First-principles data

Calculations on the (100) surface of LaAu3In4 [P4/mmm] (ending in half a plane of Au2In2 over LaAuIn2) with DFT (r2SCAN) yield a scalar surface stress ½ Tr f (positive if tensile) of 1.3 N/m.